aminated m-HfO₂(001) slab carrying bridge-bonded NH₂ (3.8 nm⁻²) and bridge-bonded OH (3.8 nm⁻²), reaction N-H* + MoO2Cl2 → N-MoO2Cl* + HCl, at a gas pressure of 10 Pa, in a 1.06 nm² simulation cell; transition-state theory on HSE06-D3(BJ)//r2SCAN+rVV10 (remark: r2SCAN+rVV10 missed its lab check on sticking probabilities; a higher saddle may lie on the way; the slab has a lower form); Arrhenius activation energy at 250 °C, relative to the adsorbed state 1.12 eV; log10 of the rate constant from the adsorbed state in s⁻¹ at 250 °C 1.8; lg(k_rev/s⁻¹), T = 250 °C 8.9; base-10 logarithm of the reactive sticking coefficient, 250 °C 0.0
pristine TiN(100), reaction [C6H6N]* + Cu(dmap)2 → dmap* + [C6H6N]Cu(dmap) (Cu(dmap)2 = bis(1-dimethylamino-2-propoxo)copper) at a full inhibitor layer of aniline (bound by aniline → C6H6N* + ½ H2; 4.5 per nm²), 1.78 nm² supercell; r2SCAN+rVV10 (remark: not checked against measurements; from a constrained structure, not a true saddle; its electronic state is in doubt); E_TS relative to the separated reactants 4.53 eV; surface reaction barrier starting from the adsorbed state 5.29 eV
pristine Cu(111), reaction [C4H7O2]* + HfCl4 → Cl* + [C4H7O2]HfCl3* at a full inhibitor layer of butanoic acid (bound by nPrCOOH → C4H7O2* + ½ H2; 6.1 per nm²), less one molecule per cell,, at a gas pressure of 10 Pa, in a 1.48 nm² simulation cell; transition-state theory on r2SCAN+rVV10 (remark: not checked against measurements; from a constrained structure, not a true saddle; the top may be a constrained point on the way into the layer; with estimated vibrations); log10 of the site-normalised net rate (s⁻¹) at 150 °C, parallel reactions not considered -5.8; log10 of the site-normalised net rate (s⁻¹) at 250 °C, parallel reactions not considered -4.8; log10 of the site-normalised net rate (s⁻¹) at 350 °C, parallel reactions not considered -4.1
pristine W(110), reaction Mo(C6H6)2 → C12H11Mo* + H* (by C-H scission) at a full inhibitor layer of butanethiol (bound by BuSH → C4H9S* + ½ H2; 6.1 per nm²), less one molecule per cell,, 1.48 nm² supercell; r2SCAN+rVV10 (remark: the inhibitors move aside, over an unknown barrier; the reference layer relaxed to a lower form); transition-state C–H distance (reacting atoms) 1.56 Å; transition-state H–W distance (reacting atoms) 1.86 Å; transition-state C–W distance (reacting atoms) 3.42 Å
pristine Ru(0001), reaction C8H18O3P* + H2O → OctPO3H2 + OH* at a full inhibitor layer of octylphosphonic acid (bound by OctPO3H2 → PC8H18O3* + ½ H2; 5.7 per nm²), 1.57 nm² supercell; rev-vdW-DF2//r2SCAN+rVV10 (remark: r2SCAN+rVV10 missed its lab check on layers' densities and losses; a higher saddle may lie on the way; other bonds change too); E_TS relative to the separated reactants 2.42 eV
amorphous SiO₂ film surface with an areal OH density of 4.1/nm², reaction O-H* + Ru(EtCp)2 → O-Ru(EtCp)* + EtCpH (Ru(EtCp)2 = bis(ethylcyclopentadienyl)ruthenium) at a full inhibitor layer of CF3COOH (bound by CF3COOH + OH* → C2O2F3* + H2O; 3.4 per nm²), less one molecule per cell,, at a gas pressure of 10 Pa, in a 1.45 nm² simulation cell; transition-state theory on optB88-vdW//r2SCAN+rVV10 (remark: not checked against measurements; one patch of a glass that a learned potential made; the separated products may be too high; the slab has a lower form; with estimated vibrations); log10[k_des(product) (s⁻¹)] at 250 °C 11.5